{"compound": "InB2N2P", "space_group": "I-4m2", "method": "r²SCAN", "remark": "without LO-TO splitting", "maximum zone-center phonon frequency (no LO-TO splitting) [cm-1]": 890}
{"compound": "CaHfN2", "space_group": "I41/amd", "method": "PBEsol", "remark": "without LO-TO splitting", "maximum zone-center phonon frequency (no LO-TO splitting) [cm-1]": 558}
{"compound": "NaRhTe2", "space_group": "P-3m1", "method": "PET-OMat-S (machine-learned potential)", "remark": "without LO-TO splitting", "maximum zone-center phonon frequency (no LO-TO splitting) [cm-1]": 196}
{"compound": "AgInGeSe4", "space_group": "I-4", "method": "LDA", "remark": "without LO-TO splitting", "maximum zone-center phonon frequency (no LO-TO splitting) [cm-1]": 273}
{"compound": "Ca2LaTaO6", "space_group": "R-3", "method": "PBEsol", "remark": "without LO-TO splitting", "maximum zone-center phonon frequency (no LO-TO splitting) [cm-1]": 752}
{"compound": "RhCo2Al4", "space_group": "R-3m", "method": "PBEsol", "remark": "without LO-TO splitting", "maximum zone-center phonon frequency (no LO-TO splitting) [cm-1]": 379}
{"compound": "ZrTa2C", "space_group": "Cmmm", "system": "+2% biaxial strain in the (001) plane, other dimensions held", "method": "PET-OMat-S (machine-learned potential)", "remark": "without LO-TO splitting", "maximum zone-center phonon frequency (no LO-TO splitting) [cm-1]": 670}
{"compound": "TaNb4N5", "space_group": "P-6m2", "method": "PBEsol", "remark": "without LO-TO splitting", "maximum zone-center phonon frequency (no LO-TO splitting) [cm-1]": 621}
{"compound": "Lu2PdAg", "space_group": "P4/mmm", "system": "on the lattice of Sc2PdAg", "method": "MACE-MPA-0 (machine-learned potential)", "remark": "without LO-TO splitting", "maximum zone-center phonon frequency (no LO-TO splitting) [cm-1]": 120}
{"compound": "BeHgZnS3", "space_group": "Imm2", "system": "-0.75% biaxial strain in the (100) plane", "method": "PBEsol", "remark": "without LO-TO splitting", "maximum zone-center phonon frequency (no LO-TO splitting) [cm-1]": 541}
{"compound": "cubic rhenium(VI) oxide", "method": "LDA", "remark": "without LO-TO splitting", "maximum zone-center phonon frequency (no LO-TO splitting) [cm-1]": 743}
{"compound": "Li2Pb2Se3", "space_group": "C2/m", "method": "PBEsol", "remark": "without LO-TO splitting", "maximum zone-center phonon frequency (no LO-TO splitting) [cm-1]": 369}
{"compound": "Pb3CdSSe3", "space_group": "Imm2", "system": "+0.5% biaxial strain in the (001) plane", "method": "r2SCAN+rVV10", "remark": "without LO-TO splitting", "maximum zone-center phonon frequency (no LO-TO splitting) [cm-1]": 220}
{"compound": "In4Ga2P3As3", "space_group": "P3m1", "method": "PBEsol", "remark": "without LO-TO splitting", "maximum zone-center phonon frequency (no LO-TO splitting) [cm-1]": 351}
{"compound": "Nb3Au2", "space_group": "I4/mmm", "system": "+2.4% biaxial strain in the (001) plane", "method": "r²SCAN", "remark": "without LO-TO splitting", "maximum zone-center phonon frequency (no LO-TO splitting) [cm-1]": 244}
{"compound": "barium metaniobate", "space_group": "C2/m", "method": "HISS+SOC", "remark": "without LO-TO splitting", "maximum zone-center phonon frequency (no LO-TO splitting) [cm-1]": 902}